First-principles data

Crystal, Space group, Theory, Result
lithium scandate (LiScO2), "P-6m2, #187", MACE-MPA-0 (machine-learned potential), K_0 110 GPa
Co3Cu3Cd2N2, "P-4m2, #115", r2SCAN, net magnetization 0.30 Bohr magnetons per atom